{"compound": "TaTiLuO6 (100) surface", "space_group": "P21/c, No. 14", "method": "r2SCAN", "specific surface energy [J m⁻²]": 1.3}
{"compound": "Ta6Be2MgO11", "space_group": "P-3m1, No. 164", "method": "r2SCAN", "formation energy [eV atom⁻¹]": -2.6}